Computed values

Within HISS+SOC, Pd7Cd (Fm-3m) is found to have a density of electronic states g(E) within roughly 0.2 eV on either side of the Fermi level of 0.991 states/eV per atom.

MgCdSi2As4 (I-4) (+1.2% uniaxial strain along [110]) was studied in PET-MAD-S 1.6 (machine-learned potential), where its energy relative to the unstrained structure equals 0.900 meV/atom and its applied uniaxial stress (σ > 0 for tension) equals 0.973 GPa.

PtCuTi (P63/mmc) (lattice parameters set to TiIrPt values) was studied in OFR2, where its density of electronic states g(E) within roughly 0.2 eV on either side of the Fermi level equals 0.780 states/eV per atom.

MoVF6 (R-3) was studied in HISS, where its theoretical E_g equals 3.8 eV.

Within PET-OMat-S (machine-learned potential), NaHSe (P21/m) (remark: without LO-TO splitting) is found to have a highest phonon wavenumber at q = 0 (without LO–TO splitting) of 2263 cm⁻¹.

NaSbS (P21/m) was studied in DFT-LDA (remark: doubtful: it includes the strain energy of another functional's geometry), where its E_form equals -0.6 eV atom⁻¹.

La8SeO3 (Cm) was studied in DFT-LDA (remark: doubtful: it includes the strain energy of another functional's geometry), where its E_form equals -1.6 eV atom⁻¹.

Within GGA-PBEsol, Mg3CdO4 (Imm2) is found to have a transverse acoustic velocity v_T in polycrystalline form of 3.297 km s⁻¹ and a Debye temperature Θ_D from the average sound velocity of 478.5 K.

AlGa2N3 (P3m1) (under an applied pressure of 10 GPa) was studied in GGA-PBEsol, where its wavenumber of the lowest-lying optical phonon at the Brillouin zone centre (negative if imaginary) equals 117.7 cm⁻¹, its average lattice thermal conductivity at 300 K equals 163.9 W/mK, its lattice contribution to the thermal conductivity normal to the c axis at 300 K equals 183.7 W/mK, its κ_ph ∥ c at 300 K equals 124.4 W/mK and its average κ_L at 300 K (isotopically pure) equals 184.7 W/mK.

Within MACE-MPA-0 (machine-learned potential), TaNaN2 (R-3m) (under an applied pressure of 7.5 GPa) is found to have a V/N of 12 Å^3/atom.

Within HSE06 hybrid DFT, HfTiMoPd (P4mm) is found to have a wavenumber of the lowest-lying optical phonon at the Brillouin zone centre (negative if imaginary) of 75.01 cm⁻¹.

V2W2C3 (Imm2) was studied in PET-OMat-S (machine-learned potential), where its wavenumber of the lowest-lying optical phonon at the Brillouin zone centre (negative if imaginary) equals 75.07 cm⁻¹.

Within GGA-PBEsol, Al4As3Bi (P-43m) is found to have a ν_H of 0.271, a polycrystalline longitudinal sound velocity of 4.901 km s⁻¹, a transverse acoustic velocity v_T in polycrystalline form of 2.745 km s⁻¹ and a Debye temperature Θ_D from the average sound velocity of 311.3 K.

Within r2SCAN+D3(BJ), Mo2WS5Se (P3m1) is found to have an a-axis lattice constant of 3.191 Å, a lattice parameter c of 18.66 Å, a theoretical density of 6.208 g/cm^3 and an avg. NN distance r_NN of 2.416 Å.

GeSn6C (P3m1) was studied in DFT-LDA, where its density of electronic states g(E) within roughly 0.2 eV on either side of the Fermi level equals 0.266 states/eV per atom.

V4NiZn (P4/mmm) was studied in HSE06 hybrid DFT, where its theoretical E_g equals 0.0 eV.

BeK2Rb2AsP (R3m) (-3% [11-20] uniaxial strain, lateral dimensions fixed) was studied in r2SCAN0, where its theoretical smallest direct gap equals 2.492 eV.

Within r2SCAN meta-GGA, MgSr2As2 (Cmc21) is found to have a ⟨ε_∞⟩ of 7.421 and a zero-frequency electronic refractive index (directional average) of 2.724.

Within r2SCAN meta-GGA, GaInCdSe2Te2 (C2) (under an applied pressure of 1 GPa) is found to have an a-axis lattice constant of 8.490 Å, a b lattice parameter of 11.36 Å, a lattice parameter c of 6.095 Å, a theoretical density of 5.517 g/cm^3, an avg. NN distance r_NN of 2.540 Å and a shortest Ga–neighbor distance in the first coordination shell of 2.427 Å.

Pb3Ge2Se2Te3 (R3m) (lattice parameters set to Pb3Sn2Se2Te3 values) was studied in BLYP, where its theoretical smallest direct gap equals 0.976 eV.

Within HISS+SOC, MgBeZn2S4 (P3m1) is found to have a theoretical E_g of 4.5 eV.

Within GGA-PBEsol, GaInY2 (Amm2) is found to have an E_form of -0.6 eV atom⁻¹.

Within GGA-PBEsol, BiTlSe2 (R3m) is found to have an E_form of -0.4 eV atom⁻¹.

Within r2SCAN meta-GGA, Ag2Y3La (P4/mmm) (remark: doubtful) is found to have a ħω_p,c of 2.675 eV.